{"formula": "reaction Ru(CH3)Cp(CO)2(g) + 3 HCHO(g) → Ru(s) + 3 C2H2(g) + 5 CO(g) + 4 H2(g)", "xc": "optB88-vdW//rev-vdW-DF2", "remark": "this method missed its lab check, putting depositions too far uphill", "reaction energy (electronic) [eV]": 9.35, "reaction free energy at 200 °C with each gas at 1 bar [eV]": 2.91, "reaction free energy at 300 °C with each gas at 1 bar [eV]": 1.79, "reaction free energy at 400 °C with each gas at 1 bar [eV]": 0.66}
{"formula": "Mo(s) formation from Mo(C6H6)2(g) and 6 CH3CH2OH(g) with 6 CH3CHO(g) and 6 C2H4(g) as by-products", "xc": "rev-vdW-DF2", "remark": "this method missed its lab check, putting depositions too far uphill", "reaction energy (electronic) [eV]": 5.20, "reaction free energy at 200 °C with each gas at 1 bar [eV]": 0.02, "reaction free energy at 300 °C with each gas at 1 bar [eV]": -0.90, "reaction free energy at 400 °C with each gas at 1 bar [eV]": -1.81}
{"formula": "reaction Ir(acac)(CO)2(g) + 19/4 O2(g) → Ir(s) + 3 CO2(g) + 4 CO(g) + 7/2 H2O(g)", "case": "acac: acetylacetonate", "xc": "optB88-vdW//rev-vdW-DF2", "remark": "this method missed its lab check, putting depositions too far uphill", "reaction energy (electronic) [eV]": -15.83, "reaction free energy at 200 °C with each gas at 1 bar [eV]": -19.28, "reaction free energy at 300 °C with each gas at 1 bar [eV]": -19.96, "reaction free energy at 400 °C with each gas at 1 bar [eV]": -20.64}
{"formula": "reaction Rh(acac)(CO)2(g) + 3/4 chd(g) → Rh(s) + 5/4 C6H6(g) + 4 CO(g) + 11/4 H2(g)", "case": "acac: acetylacetonate, chd: 1,3-cyclohexadiene", "xc": "optB88-vdW//rev-vdW-DF2", "remark": "this method missed its lab check, putting depositions too far uphill", "reaction energy (electronic) [eV]": 4.15, "reaction free energy at 200 °C with each gas at 1 bar [eV]": -0.69, "reaction free energy at 300 °C with each gas at 1 bar [eV]": -1.53, "reaction free energy at 400 °C with each gas at 1 bar [eV]": -2.37}